DFT results

## B3AlNAs3 (P3m1)
DFT-PBEsol results
enthalpy of formation: 0.28 eV/atom

## InY4S3 (I4/mmm)
PET-OMat-S (machine-learned potential) results
modulus of rigidity (Hill average): 41.65 GPa
Young's modulus (Voigt–Reuss–Hill average): 104.8 GPa
elastic constant C11: 166.5 GPa
elastic constant C12: 23.67 GPa
elastic constant C13: 22.11 GPa
elastic constant C33: 182.6 GPa

## Pt3Mn (P4/mmm), (001) in-plane biaxial strain of +2.4%, no out-of-plane cell relaxation
v2-sregTM results
average DOS within approximately ±0.4 eV of the Fermi level: 0.906 states/eV per atom
largest on-site spin moment: 3.592 Bohr magnetons
observed: unstrained Pt3Mn (Cu3Au type, Pm-3m): ordered moment 3.6 μB (for Mn, 77 K, neutron diffraction and magnetization)

## BaP2O4H4 (Ccce)
HSE06+D3(BJ) results
calculated bandgap energy: 6.54 eV

## Al6FeGe2 (P-62m)
DFT-r2SCAN results
elastic constant C33: 149.0 GPa
elastic constant C44: 41.27 GPa
Poisson's ratio νH in the Hill approximation: 0.278
aggregate compressional wave velocity VP: 6.021 km/s
S-wave velocity of the polycrystalline material: 3.339 km/s
θD^el: 441.3 K

## Ga2B3N5 (Cm), under biaxial strain of -1.5% in the (010) plane
DFT-HSE06 results
lattice parameter a: 9.019 angstrom
cell length b: 2.785 angstrom
unit cell dimension c: 6.820 angstrom
density: 5.295 g/cc
average nearest-neighbour interatomic distance: 1.617 angstrom
shortest N–X distance (X in the first shell): 1.519 angstrom

## Ti2MnRh2CuGa2 (P-4m2)
mBEEF results
average DOS within approximately ±0.2 eV of the Fermi level: 0.309 states/eV per atom

## AgInZnSiTe4 (I-4)
DFT-PBEsol results
density: 5.317 g/cc
average nearest-neighbour interatomic distance: 2.698 angstrom
lattice parameter a: 6.452 angstrom
unit cell dimension c: 12.40 angstrom
average nearest-neighbor distance at the 4-coordinate In site: 2.816 angstrom